{"formula": "tantalum disilicide (TaSi2)", "sg": "P6_222, no. 180", "case": "O trapped at a vacancy of Si", "xc": "DFT (r2SCAN)", "remark": "not checked against measurements", "log10 of the vacancy-to-host-atom ratio at which half of the oxygen is trapped at 100 °C": -23.1, "log10 of the vacancy-to-host-atom ratio at which half of the oxygen is trapped at 400 °C": -13.0, "log10 of the vacancy-to-host-atom ratio at which half of the oxygen is trapped at 800 °C": -8.3}
{"formula": "hafnium diboride (HfB2)", "sg": "P6/mmm, no. 191", "case": "O trapped at a vacancy of B", "xc": "PBEsol on rescaled r2SCAN geometries", "remark": "not checked against measurements", "log10 of the vacancy-to-host-atom ratio at which half of the oxygen is trapped at 100 °C": -42.2, "log10 of the vacancy-to-host-atom ratio at which half of the oxygen is trapped at 400 °C": -23.7, "log10 of the vacancy-to-host-atom ratio at which half of the oxygen is trapped at 800 °C": -15.2}
{"formula": "zirconium carbide (ZrC)", "sg": "Fm-3m, no. 225", "case": "O trapped at a vacancy of C", "xc": "r2SCAN+rVV10 on rescaled r2SCAN geometries", "remark": "not checked against measurements", "log10 of the vacancy-to-host-atom ratio at which half of the oxygen is trapped at 100 °C": -61.8, "log10 of the vacancy-to-host-atom ratio at which half of the oxygen is trapped at 400 °C": -33.7, "log10 of the vacancy-to-host-atom ratio at which half of the oxygen is trapped at 800 °C": -20.7}